Within r2SCAN+rVV10, the band of the O-H stretch of hydrogen-bonded OH bonded to Si (one mode per cell) at the reacting site before the step O-MoCl4* + SiH4 → O-MoHCl3* + SiH3Cl (earlier: MoCl5 binds at O-H and loses Cl as HCl) on α-cristobalite SiO<sub>2</sub>(101) with a single-silanol density of 4.9 nm⁻² (1.6 nm² per periodic cell) is found to have an average bond length for the stretching mode of 0.969 Å, an axial component of the bond's Cartesian interatomic force constant of 45.4 eV/Å² and a hydrogen-bonded H···Cl separation of 2.28 Å.